Computed values

Calculations on BaNbO₂N in Pmc2₁, No. 26 with r2SCAN yield a ΔEf of -2.5 eV/atom.
With r2SCAN, we obtain for K₂ZrAs₂O₆ in R3̄m, No. 166 a ΔEf of -2.2 eV/atom.
With r2SCAN, we obtain for SrB₂S₄ in R3c, No. 161 a ΔEf of -1.1 eV/atom.
With r2SCAN, we obtain for MgGa2Ge2O8 in P21/c a ΔEf of -2.1 eV/atom.
With r2SCAN+rVV10, we obtain for ordered BiI₀.₇₅Br₀.₂₅ in Cm, No. 8 a ΔEf of -0.4 eV/atom.
Calculations on Ra2Hg2Pb in Immm with r2SCAN+rVV10 yield a ΔEf of -0.5 eV/atom.
Calculations on HfTi2C in Cmmm with PBEsol yield a ΔEf of -0.5 eV/atom.
Calculations on ThPo in Pm3̄m, No. 221 with r2SCAN yield a ΔEf of -0.9 eV/atom.
With r2SCAN+rVV10, we obtain for brucite (MDH) a ΔEf of -1.9 eV/atom. In experiments on Mg(OH)2 (P-3m1), the formation enthalpy is -924.54 kJ/mol (298.15 K).
Calculations on CsAlSi₂O₆ in C222₁, No. 20 with r2SCAN yield a ΔEf of -3.0 eV/atom.
Calculations on CsP₄O₆Cl in P6/mmm, No. 191 with r2SCAN+rVV10 yield a ΔEf of -1.8 eV/atom.
With PBEsol, we obtain for RbPd4H3 in P4/mmm a ΔEf of 0.1 eV/atom.
With r2SCAN+rVV10, we obtain for LiSr₂CuH₆ in I4/mmm, No. 139 (non-spin-polarized) a ΔEf of -0.5 eV/atom.
Calculations on NbSiS₄ in C2/m, No. 12 with r2SCAN yield a ΔEf of -0.9 eV/atom.
Calculations on copper cyanide in R3m, No. 160 with r2SCAN+D4 yield a ΔEf of 0.4 eV/atom. In experiments on CuCN (phase not stated), the formation enthalpy is 96.2 kJ/mol (298 K).
With r2SCAN, we obtain for K₂Pd₃O₄ in Fmmm, No. 69 a ΔEf of -0.9 eV/atom.
With r2SCAN+rVV10, we obtain for LiHg₂In in P4/mmm, No. 123 a ΔEf of -0.2 eV/atom.
Calculations on Sr₂MgCd₂ in Immm, No. 71 with PBEsol yield a ΔEf of -0.3 eV/atom.
Calculations on tungsten diarsenide in C2/m, No. 12 with r2SCAN+rVV10 yield a ΔEf of -0.1 eV/atom.
With PBEsol, we obtain for TlGe2SbSe6 in P1 a ΔEf of -0.2 eV/atom.
With r2SCAN+rVV10, we obtain for FeIn₂GaSe₄ in P1, No. 1 a ΔEf of -0.4 eV/atom.
With r2SCAN+rVV10, we obtain for LiPbLaCl6 in P3 a ΔEf of -2.2 eV/atom.
With r2SCAN+D4, we obtain for Li₄SeBr₂ in R3m, No. 160 a ΔEf of -1.6 eV/atom.
With r2SCAN+rVV10, we obtain for Li₃TiS₃Br in Amm2, No. 38 a ΔEf of -1.6 eV/atom.